Calculated properties

CCSD(T) with measured sublimation enthalpies predicts that the reaction Rh(Me-amd)(CO)2(g) → Rh(s) + CH3NC(CH3)NCH2(g) + 2 CO(g) + 1/2 H2(g) (Me-amd: N,N'-dimethylacetamidinate) has an enthalpy of reaction at 298 K of 1.55 eV.